Calculated properties

HSE06 run on cubic O3Sm2 finished: ρ_calc = 7.11 g/cm3, signed distance to the hull of all other phases (positive above) = -521 meV/atom; vs experimental value: density = 7.255 g/cm³ (cubic)
r2SCAN run on hexagonal Y2O2S (P-3m1) finished: ρ_calc = 4.89 g/cm3, signed distance to the hull of all other phases (positive above) = -105 meV/atom, atomization energy per atom = 6.89 eV atom⁻¹; vs experimental value: density = 4.86 g/cm³ (trigonal, 293 K)
r2SCAN+U run on RbFeO2 (Pna21) finished: ρ_calc = 4.18 g/cm3
r2SCAN run on orthorhombic CuF12Sr5 (Amm2, no. 38) finished: ρ_calc = 4.53 g/cm3, signed distance to the hull of all other phases (positive above) = 42 meV/atom, atomization energy per atom = 5.10 eV atom⁻¹
r2SCAN+rVV10 run on cubic Br3RbSr (Pm-3m, no. 221) finished: ρ_calc = 3.34 g/cm3, signed distance to the hull of all other phases (positive above) = 99 meV/atom, atomization energy per atom = 3.62 eV atom⁻¹
PBE run on cubic BBe2Li (Fm-3m, no. 225) finished: ρ_calc = 2.01 g/cm3, signed distance to the hull of all other phases (positive above) = 195 meV/atom, atomization energy per atom = 3.73 eV atom⁻¹
r2SCAN run on trigonal Ba2K2O9Te2 (P-3m1, no. 164) finished: ρ_calc = 5.52 g/cm3, signed distance to the hull of all other phases (positive above) = 121 meV/atom, atomization energy per atom = 4.25 eV atom⁻¹
r2SCAN run on monoclinic Eu2NbO6Sc (C2/m, no. 12) finished: ρ_calc = 6.90 g/cm3, signed distance to the hull of all other phases (positive above) = 7 meV/atom, atomization energy per atom = 6.59 eV atom⁻¹
r2SCAN run on monoclinic LuNa3O5Sn (C2/m, no. 12) finished: ρ_calc = 5.95 g/cm3, signed distance to the hull of all other phases (positive above) = 41 meV/atom, atomization energy per atom = 4.84 eV atom⁻¹
r2SCAN run on cubic NbOs2Zr (Fm-3m, no. 225) finished: ρ_calc = 14.04 g/cm3, signed distance to the hull of all other phases (positive above) = 72 meV/atom, atomization energy per atom = 7.46 eV atom⁻¹, density of states at the Fermi energy = 0.74 per eV per atom
r2SCAN run on La2Pt7 (R-3m), no spin finished: ρ_calc = 15.85 g/cm3, atomization energy per atom = 6.25 eV atom⁻¹, density of states at the Fermi energy = 0.85 per eV per atom
r2SCAN run on monoclinic BiCsF6Rb2 (P21, no. 4) finished: ρ_calc = 4.64 g/cm3, signed distance to the hull of all other phases (positive above) = 6 meV/atom, atomization energy per atom = 3.81 eV atom⁻¹
r2SCAN run on tetragonal BOsSr (P4/mmm, no. 123) finished: ρ_calc = 7.63 g/cm3, signed distance to the hull of all other phases (positive above) = 873 meV/atom, atomization energy per atom = 4.75 eV atom⁻¹, density of states at the Fermi energy = 0.69 per eV per atom
r2SCAN run on tetragonal AuMnTi (P4/nmm, no. 129) finished: ρ_calc = 10.25 g/cm3, atomization energy per atom = 4.12 eV atom⁻¹, density of states at the Fermi energy = 0.48 per eV per atom
PBE run on trigonal CsF9Zr2 (P321, no. 150) finished: ρ_calc = 2.97 g/cm3, signed distance to the hull of all other phases (positive above) = -10 meV/atom, atomization energy per atom = 5.57 eV atom⁻¹
r2SCAN run on Ca2FeMoO6 (P21/c) finished: ρ_calc = 4.76 g/cm3, signed distance to the hull of all other phases (positive above) = 11 meV/atom, atomization energy per atom = 5.73 eV atom⁻¹, density of states at the Fermi energy = 0.21 per eV per atom